Computed values

- ordered RuGe0.5Si0.5 [No. 4]: DFT-PBE (remark: doubtful: it includes the strain energy of another functional's geometry) formation energy -0.41 eV atom⁻¹
- CoAgLaGe2 [No. 119]: DFT-PBEsol a-axis lattice constant 4.214 angstrom, lattice parameter c 10.41 angstrom, volumetric mass density 8.098 g/cm³, average nearest-neighbour interatomic distance 2.643 angstrom, minimum distance between any two atoms 2.494 angstrom
- indium bismuthide (InBi), (110) surface slab, thickness ≈ 10 Å, N substituted for the outermost Bi: DFT-PBE work function Φ 3.85 eV
- AlInN2 [Cm], C substituting for N (site 4 of 4), 1 in 16: PET-MAD-S 1.6 (machine-learned potential) ΔE_sub 3.76 eV
- (010) Al4TaTi surface [No. 38], 5.9-Å-thick slab: optB88-vdW work function Φ 4.54 eV
- Ga5P4Sb [Imm2], (100) surface, 8.0 Å film: HSE06@PBE theoretical band-gap energy 1.79 eV
- TiYSrB2O7 [No. 146]: revTPSS net magnetization 0.08 μ_B/atom
- CdHgSeTe [R3m], (11-20) surface, 4.5 Å film: RPBE VBM depth below vacuum 5.25 eV